Simulation summary

formula & space group & case & method & remark & result \\
\hline
Ir3 Pt4 W1 & I4/mmm & - & PET-OMat-S (machine-learned potential) & - & formation energy per atom -0.06 eV/atom \\
Co4 Ru5 & I4/mmm & - & SOGGA & - & calculated bandgap 0.00 eV \\
HfN & P-62m & +1.5% biaxial strain in the (0001) plane & SOGGA & - & DOS within ~0.2 eV of E$_{F}$ 0.630 states/eV per atom; strain-induced change in total energy 8.127 meV atom⁻¹; average in-plane normal stress (+ tensile, − compressive) 7.029 GPa \\
ordered Nb$_{0.75}$Ta$_{0.25}$Co & P4/mmm & - & r2SCAN & - & net magnetization 0.91 μB/atom \\
Ir3 Pd5 & P4/mmm & - & TPSS & doubtful: it includes the strain energy of another functional's geometry & formation energy per atom 0.14 eV/atom \\
Co1 Nb5 Si2 & P-4m2 & - & PET-OMat-S (machine-learned potential) & - & formation energy per atom -0.28 eV/atom \\
Al7 Cu6 Pt1 & P2/m & - & r²SCAN+rVV10 & - & volume 13.1 A^3/atom \\
B1 Ni2 Pd4 Ti2 & I4/mmm & - & r2SCAN & - & volume 13.4 A^3/atom \\
C1 S2 & R-3c & at 1 GPa & GW (G₀W₀@r²SCAN) & - & calculated bandgap 5.35 eV \\
MnRu2Al3 & P4/mmm & - & r2SCAN & doubtful; without LO-TO splitting & highest optical phonon frequency at Γ 406 1/cm \\
Zr4Fe2Pt2SbAs3 & C2 & -4.5% biaxial strain in the (100) plane, other dimensions held & PBEsol & doubtful & conduction-band effective mass 0.49 mₑ \\
Co2 Fe1 Sn1 & P4/mmm & +0.8% biaxial strain in the (001) plane & LDA & - & DOS within ~0.2 eV of E$_{F}$ 1.056 states/eV per atom; mean Fermi speed 2.175 10⁵ m/s; spin polarization near E$_{F}$ -61.88 %; highest spin moment of any atom 2.832 Bohr magnetons \\
Ca1 Ga3 Ni4 & R-3m & - & vdW-DF-cx & - & DOS within ~0.2 eV of E$_{F}$ 0.547 states/eV per atom \\
Co2 Fe1 Ni2 Pt4 & Cm & - & PET-OMat-S (machine-learned potential) & without LO-TO splitting & highest optical phonon frequency at Γ 231 1/cm \\
C$_{14}$H$_{24}$Si$_{2}$ & C2/m & - & HSE06+D3 & doubtful & conduction-band effective mass 2.33 mₑ \\
Co1 Ir1 La1 & Imma & at 5 GPa & r²SCAN+SOC & - & volume 16.9 A^3/atom \\
Y3Li4Ge4 & Immm & on the lattice of Y3Cu4Ge4 & HISS & - & DOS within ~0.4 eV of E$_{F}$ 0.174 states/eV per atom \\
C2 In2 Ta1 Ti3 & P3m1 & - & PET-MAD-S 1.6 (machine-learned potential) & - & bulk modulus K 124 GPa \\
Si1 Ta2 & I4/mmm & - & PBEsol & - & volume 16.2 A^3/atom \\
Ba1 Cd1 Na1 P1 & P4/nmm & - & PBEsol & without LO-TO splitting & highest optical phonon frequency at Γ 205 1/cm \\
Au7Ag2 & P-31m & - & PBEsol & - & volume 16.9 A^3/atom \\
N1 O2 Sr1 Ta1 & Pmc2$_{1}$ & +1% uniaxial strain along [010] & TASK & - & absorption edge at α = 10 μm⁻¹ 3.653 eV; reflectivity at 589 nm 17.71 %; refractive index at 589 nm 2.453; extinction coefficient k at 589 nm 0.005; refractive index at 193 nm 2.240; extinction coefficient k at 193 nm 1.031 \\
Bi4 In1 Se7 & P-3m1 & +2% biaxial strain in the (0001) plane, other dimensions held & r²SCAN+D3(BJ) & - & mean nearest-neighbour distance 2.894 Å; minimum distance from Bi to its nearest neighbors 2.853 Å; d$_{max}$ from Bi to its first coordination shell 3.149 Å \\
Al2 Ni1 Rh2 Ru3 & P4/mmm & - & PET-OMat-S (machine-learned potential) & - & volume 13.4 A^3/atom \\
Cd1 Cs1 Mg3 Sb3 & Pmm2 & - & MACE-MPA-0 (machine-learned potential) & - & volume 33.2 A^3/atom \\
Ag1 Fe8 & I4/mmm & -1.2% biaxial strain in the (001) plane & r2SCAN & - & DOS within ~0.2 eV of E$_{F}$ 0.622 states/eV per atom; spin polarization near E$_{F}$ -60.02 %; highest spin moment of any atom 2.741 Bohr magnetons \\
As5 B2 Ga2 Sb1 & Imm2 & - & PBEsol & - & volume 19.4 A^3/atom \\
ordered Sc$_{2}$BiSe$_{0.5}$S$_{0.5}$ & I-4m2 & - & r²SCAN+D3(BJ) & - & DOS within ~0.2 eV of E$_{F}$ 0.503 states/eV per atom \\
Lu1 Sb1 Sc1 & I4/mmm & - & HSE06 & doubtful: it includes the strain energy of another functional's geometry & formation energy per atom -0.87 eV/atom \\
C2 Ga1 Mo3 & P6$_{3}$/mmc & - & vdW-DF2 & - & DOS within ~0.4 eV of E$_{F}$ 0.696 states/eV per atom \\
Be3HgS4 & P-43m & - & r2SCAN & - & lowest zone-centre optic mode frequency (negative when imaginary) 87.01 1/cm \\
S2 Sc1 Sr1 & R-3m & - & PET-OMAD-S (machine-learned potential) & without LO-TO splitting & highest optical phonon frequency at Γ 299 1/cm \\